Calculated properties

SCAN run on B11 TiAg in P4/nmm finished: N(E) within ~0.2 eV of E_F = 0.388 states/eV per atom, Fermi velocity averaged over the Fermi surface = 4.705 10⁵ m/s
PBEsol run on Hg2PdRb2Cl8 in C2/m, +2.25% shear strain between [010] and [001] finished: total energy per atom referenced to zero strain = -0.056 meV/atom, shear stress = 0.019 GPa
rev-vdW-DF2 run on Sb4GaNAs4 in I-4 (remark: without LO-TO splitting) finished: highest optical phonon frequency at Γ = 344 1/cm
HSE06 run on GaLiHf2 in Fm-3m finished: theoretical bandgap energy = 0.00 eV
PBEsol run on RbNbSe3 in Cmc21, +1% biaxial strain in the (001) plane finished: wavenumber of the lowest-lying optical phonon at the Brillouin zone centre (negative if imaginary) = -28.37 1/cm
LDA run on Ar in Pm-3n, at 1.5 GPa finished: wavenumber of the lowest-lying optical phonon at the Brillouin zone centre (negative if imaginary) = 35.95 1/cm
PBEsol run on Zn3MgSTe3 in R3m, on the lattice of CdZn3STe3 (remark: doubtful) finished: static relative permittivity = 10.7
LDA run on CaSrO2 in P4/mmm (remark: without LO-TO splitting) finished: highest optical phonon frequency at Γ = 393 1/cm